First-principles data

According to r2SCAN+rVV10, the reaction [C4H9O3P]H* + Hf(NMe2)4 → [C4H9O3P]Hf(NMe2)3* + HNMe2 (Hf(NMe2)4 = tetrakis(dimethylamido)hafnium) at a full inhibitor layer of butylphosphonic acid (bound by BuPO3H2 → PC4H10O3* + ½ H2; 5.4 per nm²), less one molecule per cell, on bare Co(0001) (1.47 nm² cell) (remark: not checked against measurements) has a reaction energy before product desorption, relative to the separated reactants of 0.59 eV and a reaction energy from the separated reactants to the separated products of 0.50 eV. According to rev-vdW-DF2//r2SCAN+rVV10, the reaction RuCpEt(CO)2 → Ru(C5H5)Et(CO)* + CO* (RuCpEt(CO)2 = dicarbonyl(cyclopentadienyl)(ethyl)ruthenium) at a full inhibitor layer of bis(dimethylamino)dimethylsilane (bound by SiMe2(NMe2)2 → SiC4H12N* + C2H6N*; 1.1 per nm²), less one molecule per cell, on clean TiN(100) (A = 1.78 nm² per cell) (remark: not checked against measurements; other bonds change too) has a reaction energy before product desorption, relative to the separated reactants of -0.79 eV. According to r2SCAN+rVV10, the reaction Ru(chd)(CO)3 → Ru(chd)(CO)2* + CO* (Ru(chd)(CO)3 = tricarbonyl(1,3-cyclohexadiene)ruthenium) at a full inhibitor layer of pyridine (bound by pyridine → C5H4N* + ½ H2; 4.7 per nm²), less one molecule per cell, on bare Cu(111) (1.48 nm² cell) (remark: not checked against measurements; the inhibitors move aside, over an unknown barrier) has a reaction energy before product desorption, relative to the separated reactants of 0.60 eV. According to optB88-vdW//r2SCAN+rVV10, the reaction Ru(EtCp)2 → C14H17Ru* + H* (by C-H scission, on the surface's metal atoms; Ru(EtCp)2 = bis(ethylcyclopentadienyl)ruthenium) at a full inhibitor layer of (dimethylamino)trimethylsilane (bound by SiMe3(NMe2) → SiC3H9* + C2H6N*; 1.1 per nm²) on Mo(110) with a (2×1) overlayer of 0.5 ML O in threefold hollow sites (A = 1.82 nm² per cell) (remark: not checked against measurements; the inhibitors move aside, over an unknown barrier) has a reaction energy before product desorption, relative to the separated reactants of 0.03 eV. At the rev-vdW-DF2//r2SCAN+rVV10 level, the reaction F* + Hf(NEtMe)4 → NEtMe* + HfF(NEtMe)3 (Hf(NEtMe)4 = tetrakis(ethylmethylamido)hafnium) on amorphous Si3N4 with 4.3 F and 4.3 NH per nm² (1.16 nm² cell) (remark: not checked against measurements; its edge-sharing tetrahedra may be unusually reactive; one patch of a glass that a learned potential made; the slab has a lower form) shows a reaction energy before product desorption, relative to the separated reactants of -1.27 eV, a reaction energy from the separated reactants to the separated products of -0.49 eV and a product desorption energy of 0.78 eV. According to rev-vdW-DF2//r2SCAN+rVV10, the reaction O-H* + HfCl4 → O-HfCl3* + HCl at a full inhibitor layer of aniline (bound by aniline + NH2* → C6H6N* + NH3; 3.8 per nm²) on aminated m-HfO2(001) (3.8 μ-NH2 and 3.8 μ-OH per nm²) (A = 1.06 nm² per cell) (remark: not checked against measurements; the slab has a lower form) has a reaction energy from the separated reactants to the separated products of 0.15 eV. At the HSE06-D3(BJ)//r2SCAN+rVV10 level, the reaction O-H* + Ru(tmm)(CO)3 → O-Ru(CO)3(tmm·H)* (Ru(tmm)(CO)3 = tricarbonyl(trimethylenemethane)ruthenium) at a full inhibitor layer of butylphosphonic acid (bound by BuPO3H2 + OH* → PC4H10O3* + H2O; 3.4 per nm²), less one molecule per cell, on amorphous MoO3 with an OH density of 4.1 nm⁻², as a model of native Mo oxide (A = 1.46 nm² per cell) (remark: not checked against measurements; one patch of a glass that a learned potential made; the reference layer relaxed to a lower form) shows a reaction energy before product desorption, relative to the separated reactants of 1.02 eV. According to rev-vdW-DF2//r2SCAN+rVV10, the reaction MoO2Cl2 → MoO2Cl* + Cl* at a full inhibitor layer of butanethiol (bound by BuSH → C4H9S* + ½ H2; 6.1 per nm²) on bare W(110) surface (A = 1.48 nm² per cell) (remark: not checked against measurements; the inhibitors move aside, over an unknown barrier) has a reaction energy before product desorption, relative to the separated reactants of -0.53 eV. According to r2SCAN+rVV10, the reaction O-H* + HfCp(NMe2)3 → O-Hf(C5H5)(NMe2)2* + HNMe2 (HfCp(NMe2)3 = (cyclopentadienyl)tris(dimethylamido)hafnium) on hydroxylated rutile SnO2(110), with 4.7 terminal OH and 4.7 bridging OH per nm² (1.29 nm² cell) (remark: not checked against measurements; sensitive to the slab's thickness) has a reaction energy before product desorption, relative to the separated reactants of -1.49 eV, a reaction energy from the separated reactants to the separated products of -1.07 eV, an annealed-surface reaction energy, separated reactants to separated products of -1.19 eV and a product desorption energy of 0.42 eV. According to r2SCAN+rVV10, the reaction F* + MoCl5 → Cl* + MoFCl4 at a full inhibitor layer of aniline (bound by aniline → aniline*; 0.9 per nm²) on F-terminated amorphous Al2O3 (7.2 F nm⁻²) (A = 1.11 nm² per cell) (remark: not checked against measurements; one patch of a glass that a learned potential made; the slab has a lower form) has a reaction energy from the separated reactants to the separated products of 0.10 eV. According to rev-vdW-DF2//r2SCAN+rVV10, the reaction Mo(CO)3(cht·H)* + H2 → Mo(CO)2(cht·H)(H2)* + CO on Mo(cht)(CO)3-dosed a-TiO2, 4.1 OH/nm², i.e. O-H* + Mo(cht)(CO)3 → O-Mo(CO)3(cht·H)* (A = 1.46 nm² per cell) (remark: not checked against measurements; one patch of a glass that a learned potential made) has a reaction energy before product desorption, relative to the separated reactants of 0.74 eV, a reaction energy from the separated reactants to the separated products of 1.05 eV and a product desorption energy of 0.31 eV. According to optB88-vdW//r2SCAN+rVV10, the reaction Cu(dmap)2 → Cu(dmap)* + dmap* (Cu(dmap)2 = bis(1-dimethylamino-2-propoxo)copper) on bare Ru(0001) surface (A = 1.57 nm² per cell) (remark: not checked against measurements) has a reaction energy before product desorption, relative to the separated reactants, with the surface annealed of -4.42 eV.